First-principles data

monoclinic hafnium cobalt tin antimonide (Hf8Co4Sn3Sb) [Cm, no. 8] / HSEsol / calculated band gap 0.00 eV
TaNbCSe2 [Cm] / r2SCAN+D3(BJ)-ATM / volume 17.5 Å³ per atom
monoclinic TiSi3O8 [P2/m, no. 10], N_{O} (site 4 of 4), 12.5% N / DFT-PBEsol / calculated gap between filled and empty levels 0.165 eV
tetragonal ordered Hf0.5Zr0.5Ag(110) slab [P4mm, no. 99], 7.3 Å film / v2-sregTM / work function 4.23 eV
WCr3 [Fm-3m] / PBEsol+SOC / density of states within about 0.2 eV of the Fermi level 0.671 states/eV per atom
cubic ordered Mn3Ge0.5Sn0.5 [Pm-3, no. 200] / SevenNet-0 (machine-learned potential) / volume 12.9 Å³ per atom
tetragonal titanium vanadium nitride (Ti4VN4) [I4/m, no. 87] / DFT (r2SCAN) / density of states within about 0.4 eV of the Fermi level 0.423 states/eV per atom
tetragonal Fe4Pt2Pd2GaSi2Ge [I4mm, no. 107] / SCAN+rVV10 / magnetic moment 0.75 μB per atom
orthorhombic Ni-Sn compound Ni3Sn [Pmmn, no. 59] / rMS-RPBEl (remark: doubtful: it includes the strain energy of another functional's geometry) / formation energy -0.19 eV per atom; vs lab value: Ni3Sn (LT, P63/mmc): formation enthalpy = -99.6 kJ/mol, or -0.258 eV/atom (298 K, nominal composition Ni0.74Sn0.26, tin solution calorimetry)
RbKFe2Se4 [C2], P substituting for Se (5-fold site), 1 in 16 / WC (remark: doubtful: it includes the strain energy of another functional's geometry) / substitution energy 1.42 eV
tetragonal strontium ruthenium rhodium silicide (Sr2RuRhSi2) [P-4m2, no. 115] / DFT-PBEsol / lattice constant a 4.172 Å / lattice constant c 7.771 Å
orthorhombic AgBi3O4Br2(110) slab [Amm2, no. 38], 3.9 Å film / DFT-PBEsol / surface energy 0.45 J/m²
trigonal Zr-Co-In compound Zr3Co8In [P3m1, no. 156], Pd_{Co} (site 2 of 4), 1 in 24 / DFT-PBEsol / substitution energy -0.18 eV
monoclinic Sr4SbBr5 [C2/m, no. 12], neutral V_{Br} (site 3 of 3), 30-atom cell / r2SCAN+rVV10 / net spin moment of the cell 1 μB / largest spin moment on one atom 0.057 μB
cubic ordered In0.25Ga0.75P [Pm-3m, no. 221] / hybrid DFT (HSE06) / formation energy 0.04 eV per atom
monoclinic potassium tin telluride (K2Sn3Te5) [C2/m, no. 12], (100) surface plane, 20.4 Å film / DFT (LDA) / electron affinity 3.77 eV
Ti4C3Bi [R-3m], (11-20) surface, 6.3 Å film / mBEEF (remark: doubtful: it includes the strain energy of another functional's geometry) / surface energy 2.24 J/m²
tetragonal cadmium indate [I4_1/amd, no. 141], Co_{Cd}, 1 in 4 / DFT-PBEsol / net spin moment of the cell 3.074 μB / largest spin moment on one atom 2.514 μB
orthorhombic Nb-Mo-Ir compound NbMo2Ir [Ama2, no. 40] / hybrid DFT (HSE06) / calculated band gap 0.00 eV
K2IBr3 [C2/m] / DD-r2SCANH / calculated band gap 4.54 eV
orthorhombic V-Fe compound V11Fe(001) slab [Immm, no. 71], 12.4 Å film / HISS (remark: doubtful: it includes the strain energy of another functional's geometry) / surface energy 2.88 J/m²
triclinic ordered Mg0.8Zn0.2S0.2Se0.8 [P1, no. 1] / r2SCAN-L / onset of strong absorption (10 per μm) 4.098 eV / reflectance at 589 nm 16.08 % / refractive index at 589 nm 2.339 / extinction coefficient at 589 nm 0.000 / refractive index at 193 nm 1.984 / extinction coefficient at 193 nm 1.611
orthorhombic La-Co compound La3Co(100) slab [Pnma, no. 62], 6.9 Å film / DFT-PBEsol / surface energy 0.98 J/m²
orthorhombic hafnium tungsten silicide (HfWSi) [Pnma, no. 62], Bi_{Si}, 1 in 8 / DFT (LDA) (remark: doubtful: it includes the strain energy of another functional's geometry) / substitution energy 4.03 eV
AgAlSnSe4 [Imma], P substituting for Se (next to 1 Ag, 2 Al and 1 Sn), 1 in 16 / SCAN (remark: doubtful: it includes the strain energy of another functional's geometry) / substitution energy 1.69 eV
CaPt2AuO6 [C2/m] / hybrid DFT (HSE06) / density of states within about 0.4 eV of the Fermi level 0.188 states/eV per atom
Rb2CuTaS4 [Fddd], neutral S vacancy, 32-atom cell, from the pure elements / PET-OMat-S (machine-learned potential) / formation energy 3.47 eV
triclinic Ti2Nb4CN5 [P1, no. 1], P_{N} (site 1 of 5), 1 in 15 / hybrid DFT (HSE06) (remark: doubtful: it includes the strain energy of another functional's geometry) / substitution energy 2.75 eV
monoclinic ordered YAgSe0.5S0.5Te [Cm, no. 8] / hybrid DFT (HSE06) / calculated band gap 2.36 eV
SrCa2YPt [P4/mmm] / WC / density of states within about 0.4 eV of the Fermi level 0.727 states/eV per atom
monoclinic magnesium lead tin telluride (MgPb2Sn2Te5) [Cm, no. 8] / DFT-PBEsol / lattice constant a 7.708 Å / lattice constant b 4.454 Å / lattice constant c 18.27 Å / density 7.028 g/cm³ / mean distance to the nearest neighbour 3.094 Å / mean distance from Mg to its 6 nearest neighbours 3.012 Å
D019 MoIr3, Y_{Ir}, 1 in 18 / rVV10 (remark: doubtful: it includes the strain energy of another functional's geometry) / substitution energy 1.25 eV